Simulation summary

When scandium oxysulfide (Immm) is calculated with OFR2, the formation enthalpy is -3.2 eV/atom. In the lab, Sc2O2S (hexagonal, P63/mmc) shows a formation enthalpy of -1828 kJ/mol (298 K).
We ran MS-PBEl on BiMgAu (C2/m) (in the AgMgBi lattice) and found that its calculated bandgap energy is 0.0 eV.
When Zr2TiS3H3Br3 (Cm) is calculated with rVV10, the bulk modulus is 47 GPa.
We ran PET-OMAD-S (machine-learned potential) on Ge3C (P-3m1) and found that its bulk modulus is 95 GPa.
We ran r2SCAN-L on Al2GaBP4 (P3m1) and found that its formation enthalpy is -0.4 eV/atom.
When ScGdO2 (R-3m) (under 4 GPa) is calculated with MACE-MPA-0 (machine-learned potential), the volume is 17 Å^3/atom.
When Ti2LaKO6 (C2/m) (-2% [010] uniaxial strain) is calculated with r2SCAN, the low-frequency dielectric constant is 15.
When ZnAgMg2Ba (I4mm) is calculated with PBEsol, the resistivity–mean free path product in the basal plane is 12.47 10⁻¹⁶ Ω m², the ρλ along the c-axis is 15.07 10⁻¹⁶ Ω m² and the Poisson's ratio from the Hill-averaged bulk and shear moduli is 0.379.